Simulation summary

| crystal | symmetry | case | functional | remark | result | observed |
|---|---|---|---|---|---|---|
| gallium orthovanadate (GaVO4) | Cmcm | carriers: holes | PBEsol, with HSE06's band energies | - | mobility of holes along the most favourable axis, computed using full matrix elements 21 cm²/Vs; weighted hole mobility μ(m*_DOS/me)^(3/2) 38 cm²/Vs; momentum scattering time of holes 15 fs; absolute value of the Seebeck coefficient S at p = 10¹⁸ cm⁻³ (p-type, same model) 520 uV/K; acoustic-phonon contribution to the hole resistivity, to the nearest 5% 5 %; hole DOS effective mass from the HSE06 band structure 1.89 m_0 | - |
| Na2PdAu3 | R-3m | - | DFT-r2SCAN | - | atomic volume 19.6 A^3/atom | - |
| BaCdPbP2 | R-3m | (0001) surface | DFT-r2SCAN | - | E_vac − E_VBM 3.87 eV | - |
| HgAlSbTe | R3m | - | DFT-r2SCAN | - | D_calc 6.17 g cm⁻³; E_compound − E_competing phases 30 meV atom⁻¹; E_coh 2.47 eV atom⁻¹ | - |
| Sc3SeS3 | Cm | - | DFT-r2SCAN | - | D_calc 3.49 g cm⁻³; E_compound − E_competing phases 47 meV atom⁻¹; E_coh 5.45 eV atom⁻¹; electronic density of states at the Fermi level N(EF) 0.37 per eV per atom | - |
| Re2PS4I2 | P-1 | - | vdW-DF-cx | - | atomic volume 27.1 A^3/atom | - |
| Al16Sb15Te | I-43m | - | DFT-r2SCAN | - | net magnetic moment μ 0.00 Bohr magnetons per atom | - |
| Tb4FeCr3O12 | P21/c | - | Boltzmann equation in r2SCAN+rVV10 | - | proportion of κL due to wave-like phonon tunnelling at 300 K (Boltzmann equation, r2SCAN) 8.73 %; average relative linewidth ⟨Γ/ω⟩ at 300 K from the r2SCAN phonon Boltzmann equation 1.67 % | - |
| lithium zinc vanadate (LiZnVO4) | R3 | - | r2SCAN+U | - | D_calc 3.43 g cm⁻³ | LiZnVO4 (spinel, Fd-3m): density 4.34 g/cm³ (high-pressure spinel form, X-ray density) |
| Li2Ta2TeO9 | R3c | (11-20) surface | DFT-r2SCAN | - | E_vac − E_VBM 7.65 eV | - |
| (12-31)-oriented AgTe2 surface | P-3m1 | - | r2SCAN+rVV10 | perhaps lowered by a distortion | surface energy per unit area 0.41 J m-2 | - |
| SnGe2Te4 | R-3m | - | DFT-r2SCAN | - | root-mean-square Fermi speed ⟨v_F²⟩^(1/2) 5.33 10⁵ m/s; plasma energy along the a direction 3.86 eV; Drude plasma frequency for E ∥ b 3.86 eV; c-axis plasma frequency 3.71 eV | - |